First-principles data

Within rev-vdW-DF2, CH3OH* on Mo(111) (remark: this method missed its lab check on binding energies) is found to have a Gibbs adsorption energy within the harmonic approximation at 200 °C and 10 Pa of 0.25 eV, a Gibbs adsorption energy within the harmonic approximation at 300 °C and 10 Pa of 0.48 eV and a Gibbs adsorption energy within the harmonic approximation at 400 °C and 10 Pa of 0.71 eV.
a free-standing (011) film of 6 cation layers cut from polar orthorhombic (Pca21) ZrO2 (polar axis c, with 1 × (F⁻ added on the positive face and O replaced by F on the negative face) per 38 Å² cell) was studied in HSE06 on r2SCAN+rVV10 geometries (remark: not checked against measurements), where its specific surface energy (mean of both faces, relative to the crystal and free HF and H2O at 0 K) equals 0.82 J/m², its excess energy over the bulk monoclinic (P21/c) polymorph and free HF and H2O molecules at 0 K equals 384.9 meV per cation, its E_rel of the parent crystal (reference: bulk monoclinic P21/c) equals 62.7 meV per cation and its vacuum level (VL) offset of the +P face with respect to the −P face equals 2.01 eV.
Within r2SCAN+rVV10, a hydroxylated bixbyite In2O3(111) slab with 3.4 OH_br per nm² plus 4.5 adsorbed HCl per nm² (A = 1.78 nm² per surface cell) (remark: a rebuilt layer, which a real surface needn't reach; from a provisional projection) is found to have an arithmetic mean of the Cl-In ICOHP over added Cl atoms bonded to 1 In of -4.57 eV and a mean Cl-In bond order (ICOBI) for added Cl bonded to 1 In of 0.62.
ZrO2:Cd (9.38 cat%) in the monoclinic P21/c phase with compensating V_O on 4.69% of sites (zero stress, one Zr29Cd3O61 special quasirandom structure (SQS)) was studied in r2SCAN+rVV10, where its average transverse effective charge Z*_T of Cd equals 2.50 e, its average transverse effective charge Z*_T of Zr equals 5.23 e and its average transverse effective charge Z*_T of O equals -2.61 e.
A Fe interstitial defect in 3R-moly disulfide (chemical potentials referenced to the elemental phases) was studied in r2SCAN+rVV10 with HSE06 band edges (remark: a lower state may be missing; not checked against measurements), where its E_form (E_F at midgap) equals 1.30 eV and its lowest-formation-energy charge state at midgap equals 1 e.
amorphous indium gallium oxide (In:Ga = 2:1 in atomic ratio) with interstitial hydrogen was studied in HISS (remark: a learned potential made the glass; not checked against measurements; some of its traps are shallow in r2SCAN, and may ionise in a larger cell), where its standard deviation across samples of the thermodynamic (+1/-1) transition level, each charge state at its most stable site equals 0.17 eV.
near-interface regular In–O bond, a-Al2O3 on a-In3GaZn2O8 (3.3 Å into the amorphous In3GaZn2O8 from interface 2, total charge 0, reaction: In-O + H2 → In-H + H-O) was studied in r2SCAN meta-GGA (remark: one path at one site in one model; the bonds that change differ from those named; an end point may not be fully relaxed; more than one step, with one saddle converged; the path dips below its end; only H's modes are counted; not checked against measurements), where its ZPE(TS) − ZPE(initial state), H isotope equals -0.055 eV, its zero-point energy correction to the forward activation energy, with deuterium equals -0.039 eV, its ΔZPE‡_rev (H) equals -0.134 eV, its ΔE_ZPE,rev (D) equals -0.095 eV, its reaction-energy shift from zero-point motion for ¹H equals 0.080 eV and its reaction-energy shift from zero-point motion for ²H equals 0.057 eV.
hydrogen interstitial (H_i) in a-In-Ga-Zn-O with In:Ga:Zn = 2:3:1 (structure 6, 174 atoms per cell) was studied in DD-PBE0 (remark: a learned potential made the glass; not checked against measurements), where its (+1/-1) CTL below the CBM (minimum-energy site for each charge, hydridic H only at -1) equals -0.23 eV and its E_c − E(+1/-1), lowest-energy site for each charge state equals 0.22 eV.
Within DFT (PBEsol), polar Pca2₁ ZrO2 containing Al on 6.25% of cation sites together with compensating O-site vacancies on 1.56% of O sites (Zr30Al2O63 SQS (one configuration), (001) film strained biaxially by 0%, collective polarization reversal, anions crossing the cation planes, Pbcm-mediated) (remark: the same calculation in r2SCAN+rVV10 missed its lab check; real films switch at far lower fields) is found to have an intrinsic switching field from the maximum slope of the energy path, forward of 16.4 MV/cm and an ideal coercive field from the steepest point of the switching energy profile, backward of 13.0 MV/cm.
An O atom (bonded to 3 Ga; 2.64 Å from the defect) at interstitial H (charge +1; as a hydroxyl; nearest metals Ga at 2.4 Å, Ga at 2.6 Å, Ga at 2.6 Å, Ga at 2.8 Å and Ga at 3.4 Å) in amorphous Ga-Zn oxide (Ga:Zn = 5:1) was studied in r2SCAN meta-GGA (remark: such values missed their lab check; a learned potential made the glass; includes a lasting rearrangement of the glass), where its ¹⁷O quadrupole coupling C_Q (eQV_zz/h) equals 5.07 MHz and its asymmetry parameter η of the electric field gradient tensor equals 0.39.
Within r2SCAN+rVV10, Ag/Ta(110) (single adatom) (remark: this method missed its lab check on barriers) is found to have a minimum activation energy for surface diffusion by hopping of 0.283 eV.
Within ωB97M-V//r2SCAN+rVV10, the reaction HfCp(OMe)3 → Hf(C5H5)(OMe)2* + OMe* (HfCp(OMe)3 = (cyclopentadienyl)trimethoxohafnium) on amorphous HfO2 with 6.7 OH per nm² (1.19 nm² cell) (remark: not checked against measurements; one patch of a glass that a learned potential made) is found to have a ΔE_rxn (separated reactants → adsorbed products) of -2.49 eV.
An O atom (bonded to 2 In and 2 Zn; 3.49 Å from the defect) at an O vacancy holding one H (charge -1; as H on metal; the missing O was bonded to 1 Ga and 2 Zn; nearest metals Zn at 1.6 Å, Zn at 1.7 Å, Zn at 2.1 Å, Zn at 2.2 Å and Zn at 3.3 Å) in amorphous In-Ga-Zn oxide (In:Ga:Zn = 1:1:4) was studied in LAK on r2SCAN geometries (remark: such values missed their lab check; a learned potential made the glass; it may ionize in a larger cell; metals trap two of the electrons, and in HSE06 such forms are almost never as stable as charge +1; includes a lasting rearrangement of the glass), where its ¹⁷O quadrupole coupling C_Q (eQV_zz/h) equals -1.83 MHz.
CHCH2CCCHCHC* + O* → CHCHCCCHCHC* + OH* on Ir(211) was studied in harmonic transition-state theory on RPBE//rev-vdW-DF2, where its log10 of the forward rate constant in site⁻¹ s⁻¹ at 200 °C and unit coverages equals 1.9, its log10 of the forward rate constant in site⁻¹ s⁻¹ at 300 °C and unit coverages equals 3.8, its log10 of the forward rate constant in site⁻¹ s⁻¹ at 400 °C and unit coverages equals 5.1 and its log10 of the reverse rate constant in s⁻¹ at 300 °C, per site at unit coverages equals 2.8.
An O atom (bonded to 3 In and 1 Zn at 1.98 to 2.19 Å) in amorphous phase of In-Ga-Zn-O with 4:2:3 cation stoichiometry (undefected host, quenched structure no. 4) was studied in HSE06 on r2SCAN geometries (remark: such values missed their lab check; a learned potential made the glass), where its ¹⁷O quadrupole coupling C_Q (eQV_zz/h) equals -2.95 MHz.
L12 TiIr3 (Pm-3m) was studied in r2SCAN meta-GGA (remark: not checked against measurements), where its Ti-s fraction of the projected DOS at the Fermi energy equals 4 %, its Ti p contribution to the projected density of states at the Fermi level equals 1 %, its Ti d-orbital share of the PDOS at E_F equals 13 %, its Ir-s fraction of the projected DOS at the Fermi energy equals 3 %, its Ir p contribution to the projected density of states at the Fermi level equals 5 % and its Ir d-orbital share of the PDOS at E_F equals 75 %.
Within scalar-relativistic ωB97M-V, a pair of neutral Tc and Pb atoms in vacuum (lowest electronic state found, relative to the separated-atom limit) (remark: not checked against measurements; lacks spin-orbit coupling, which matters here) is found to have a V(r = 1.8 Å) of 9.535 eV, a V(r = 2 Å) of 2.755 eV, a V(r = 2.2 Å) of -0.387 eV and a V(r = 2.4 Å) of -1.524 eV.
an isolated pair of neutral K and Sn atoms (lowest electronic state found, relative to the separate atoms) was studied in scalar-relativistic MP2 (remark: not checked against measurements), where its V(r = 0.3 Å) equals 6553.1 eV, its V(r = 0.35 Å) equals 4420.5 eV, its V(r = 0.4 Å) equals 3106.5 eV, its V(r = 0.45 Å) equals 2258.6 eV, its V(r = 0.5 Å) equals 1690.9 eV and its V(r = 0.6 Å) equals 994.5 eV.
CH3CH* dissociation to CH3C* + H* on the (110) face of the γ phase of TiAl, Al-terminated was studied in harmonic transition-state theory on r2SCAN+rVV10//rev-vdW-DF2 (remark: the same calculation in rev-vdW-DF2 missed its lab check on barriers; the slab's lower magnetic state isn't used), where its log10 of the forward rate coefficient in s⁻¹ at 200 °C equals 10.1, its log10 of the forward rate coefficient in s⁻¹ at 300 °C equals 10.7, its log10 of the forward rate coefficient in s⁻¹ at 400 °C equals 11.1 and its log10 of the reverse rate constant in s⁻¹ at 300 °C, per site at unit coverages equals 5.3.
Within r2SCAN meta-GGA, a Ga atom (bonded to 4 O; 3.57 Å from the defect) at an O vacancy holding two H (charge 0; as two H on metals; the missing O was bonded to 1 In, 1 Ga and 1 Zn; nearest metals Ga at 1.7 Å, Zn at 1.8 Å, In at 2.7 Å, Zn at 2.8 Å and In at 3.5 Å) in low-density a-InGaZnO4 (ρ = 5.24 g/cm³) (remark: such values missed their lab check; a learned potential made the glass) is found to have a ⁷¹Ga quadrupolar coupling constant C_Q of 10.5 MHz and an asymmetry parameter η of the electric field gradient tensor of 0.55.
The reaction [CHO2]* + HfCl4 → Cl* + [CHO2]HfCl3 at a full inhibitor layer of HCOOH (bound by HCOOH + NH2* → CHO2* + NH3; 4.3 per nm²) on amorphous Si3N4 surface with 4.3 NH2 nm⁻² and 4.3 NH nm⁻² (in-plane cell area 1.16 nm², pressure of the gas 10 Pa) was studied in transition-state theory on rev-vdW-DF2//r2SCAN+rVV10 (remark: not checked against measurements; its edge-sharing tetrahedra may be unusually reactive; one patch of a glass that a learned potential made; the slab has a lower form; with estimated vibrations), where its log10 k_fwd (k_fwd in s⁻¹, adsorbed reactant) at 250 °C equals -8.1.
A surface Zn atom (bonded to 4 O; 1.3 Å below the adsorbate-free surface's top heavy atom) beside the adsorbed product of the step OH* + CF3COOH → O2CCF3* + H2O on hydroxylated wurtzite ZnO(0001), with 5.6 bridging OH per nm² (coverage 0.92 per nm²) was studied in r2SCAN ΔSCF on r2SCAN+rVV10 geometries (remark: its lab check passed, but had no case like this; the slab has an unscreened polarization field; the slab's own field lowers the top's lines by roughly 0.2 eV against the substrate's; the product may have lower forms), where its XPS chemical shift of Zn 2p3/2 from the substrate component equals 0.66 eV and its Zn 2p3/2 core-level shift excluding final-state screening, relative to the same line of the substrate equals 0.44 eV.
Within RPBE//r2SCAN+rVV10, the etch reaction CuO(s) + 2 Hacac(g) → Cu(acac)2(g) + H2O(g) of CuO (bulk) (P21/c) (remark: only r2SCAN+rVV10 has a lab check's verdict; r2SCAN+rVV10 distorts this crystal's cell) is found to have an overall ΔE per removed atom of -0.29 eV.
Within RPBE, Ir cluster with 2 atoms on Pt(111) (no reaction with the surface) (remark: the same calculation in r2SCAN+rVV10 missed its lab check) is found to have an energy of the heaped or upright form less the flat-lying form of 1.54 eV.
A Cl atom (in Cl2HSi; bonded to Si; accepting an H bond from O; one of 2 alike) of the adsorbed product of the step O-H* + SiHCl3 → O-SiHCl2* + HCl on surface-hydroxylated (0001) α-Al2O3 (areal density of bridging OH = 15.3 nm⁻²) (adsorbate coverage of 0.73 per nm²) was studied in PBEsol ΔSCF on r2SCAN+rVV10 geometries (remark: not checked against measurements; the product may have lower forms), where its ΔE_B(Cl 2p3/2) relative to Si-bonded Cl in SiHCl3 gas equals -2.51 eV.
O vacancy in the vicinity of the a-InGaZn4O7/a-Al2O3 interface (0.7 Å from interface 1 in a-Al2O3, coordinated by 2 Al and 1 Zn) was studied in HSE06 hybrid DFT (remark: one site in one model; shallow levels aren't counted; includes a wider rearrangement of the stack; a lower structure may be missing), where its stable charge state across the a-InGaZn4O7 band gap equals 2 e.
A Ga atom (bonded to 4 O; 3.65 Å from the defect) at an O vacancy (charge 0; the missing O was bonded to 1 In, 1 Ga and 2 Zn; nearest metals In at 1.5 Å, Ga at 1.8 Å, Zn at 1.8 Å, Zn at 2.8 Å and Ga at 3.7 Å) in amorphous phase of In-Ga-Zn-O with 2:1:1 cation stoichiometry was studied in r2SCAN meta-GGA (remark: not checked against measurements; a learned potential made the glass; with the core hole its sign may differ), where its initial-state contribution to the Ga 1s binding energy shift from the average over Ga atoms in the defect-free film equals -0.29 eV and its initial-state Ga 1s core-level binding energy shift relative to the same atom in the defect-free structure equals -0.06 eV.
the gas-phase dissociative electron attachment e⁻ + WF5(OEt) → WF4(OEt) + F⁻ was studied in PBE0-D3(BJ)//ωB97X-D3(BJ) (remark: not checked against measurements), where its thermochemical onset at 0 K equals 1.70 eV.
Within HSE06 hybrid DFT, a Ga dangling bond (backed by two As and one O) near the interface of Al2O3 on cation-terminated In0.5Ga0.5As(001) (0.3 Å into the In0.5Ga0.5As from interface 2, the lower cation-terminated (001) face of In0.5Ga0.5As against Al2O3) (remark: one site in one model) is found to have a net spin magnetic moment in charge state +1 of 0.00 μB, a length of the shortest bond formed by the Ga atom, with O, charge state +1 of 1.803 Å and an IAO charge on the gallium atom (q = +1) of 0.62 e.
the silyl-transfer reaction SiH2Cl2 + Si2Cl6 → SiHCl2SiCl3 + SiHCl3 in the gas phase was studied in r2SCAN-D4//ωB97X-D3(BJ) (remark: not checked against measurements), where its Δ‡H at 298 K (singlet PES, referenced to separated reactants) equals 258.8 kJ/mol.
the dissociation of adsorbed SiH2I into adsorbed SiHI and H on Ni/Si-terminated NiSi(010) (b < a < c setting) was studied in r2SCAN+rVV10//rev-vdW-DF2 (remark: not checked against measurements), where its surface reaction energy ΔE, each adsorbate in its own cell equals -0.87 eV.
Within DFT-LDA, Ga0.75Sc0.25N (wurtzite), Al content 16.7% of cation sites (zero stress, single Ga28Sc12Al8N48 SQS, monodomain state) (remark: not checked against measurements) is found to have a piezoelectric stress coefficient e33 of 1.76 C m⁻², a piezoelectric stress coefficient e31 of -0.59 C m⁻², a piezoelectric stress coefficient e15 of -0.30 C m⁻² and an effective piezoelectric stress coefficient e31,f of a clamped film of -1.45 C m⁻².